Computed values

Crystal & Symmetry & Case & Method & Remark & Result \\
\hline
MgGaAlO4 & C2/m & neutral Ga vacancy, 42-atom cell & TASK & - & net spin magnetization integrated over the cell 3 μ_B; largest single-site spin moment (m_max) 0.580 μ_B \\
La2MgO6Ti & C2/m & F dopant on an O site (5-fold site), substitution level 1/18 & PBEsol & - & net spin magnetization integrated over the cell 1 μ_B; largest single-site spin moment (m_max) 0.213 μ_B \\
cinnabar (mercuric sulfide) & - & Fe dopant on a Hg site, substitution level 1/12 & HLE16 & - & net spin magnetization integrated over the cell 4 μ_B; largest single-site spin moment (m_max) 3.458 μ_B \\
InNi4U & F-43m & Ge dopant on an In site, substitution level 1/4 & LDA & doubtful & net spin magnetization integrated over the cell 0.005 μ_B \\
K2TaNbO6 & Cm & Ti substituting for Nb, 1 in 4 & N12 & doubtful: the moment doesn't fit the electron count, so bands are partly filled on this k-mesh & net spin magnetization integrated over the cell 0.640 μ_B; largest single-site spin moment (m_max) 0.055 μ_B \\
In4AlP4As & Imm2 & Ru substituting for In (site 3 of 4), 1 in 20 & PBEsol & doubtful: the moment doesn't fit the electron count, so bands are partly filled on this k-mesh & net spin magnetization integrated over the cell 0.852 μ_B; largest single-site spin moment (m_max) 0.272 μ_B \\
Fe2O9Sr3Zr & P-3m1 & Mn dopant on a Fe site, substitution level 1/6 & HSE12s & - & net spin magnetization integrated over the cell 23 μ_B; largest single-site spin moment (m_max) 4.057 μ_B \\
AsAuS4 & P-1 & Ge dopant on an As site, 16.7% Ge-doped & r²SCAN & doubtful & net spin magnetization integrated over the cell 0.252 μ_B; largest single-site spin moment (m_max) 0.064 μ_B \\
vacancy-ordered double perovskite rubidium hexabromotitanate(IV) & - & In dopant on a Ti site, substitution level 1/4 & DD-RSH-CAM & doubtful & net spin magnetization integrated over the cell 1 μ_B \\
Cd3Mg2STe4 & Cm & Sb dopant on a Mg site, substitution level 1/6 & PBEsol & - & net spin magnetization integrated over the cell 0.998 μ_B; largest single-site spin moment (m_max) 0.247 μ_B \\
GeO6Pd2 & - & N dopant on an O site (next to 2 Ge and 1 Pd) in a sheet, substitution level 1/30 & PBEsol & - & net spin magnetization integrated over the cell 1 μ_B; largest single-site spin moment (m_max) 0.560 μ_B \\
In5NP4 & Cm & neutral missing In atom (site 2 of 5), 30-atom host supercell & LAK & doubtful: the moment doesn't fit the electron count, so bands are partly filled on this k-mesh & net spin magnetization integrated over the cell 1.224 μ_B; largest single-site spin moment (m_max) 0.147 μ_B \\
CN & Pnnm & Ga dopant on a C site, substitution level 1/32 & PBEsol & - & net spin magnetization integrated over the cell 0.926 μ_B; largest single-site spin moment (m_max) 0.124 μ_B \\
413 MAX phase AlN3Ti4 & - & Ca dopant on a Ti site (3-fold site), 12.5% Ca-doped & HSE06 & doubtful & net spin magnetization integrated over the cell 0.500 μ_B; largest single-site spin moment (m_max) 0.309 μ_B \\
CsS2Sc & R-3m & neutral missing S atom, 28-atom host supercell & AM05 & doubtful: the moment doesn't fit the electron count, so bands are partly filled on this k-mesh & net spin magnetization integrated over the cell 1.378 μ_B; largest single-site spin moment (m_max) 0.084 μ_B \\
IO6RhSr & P312 & neutral interstitial Rh, 27-atom host supercell & r2SCAN+rVV10 & - & net spin magnetization integrated over the cell 1 μ_B; largest single-site spin moment (m_max) 0.095 μ_B \\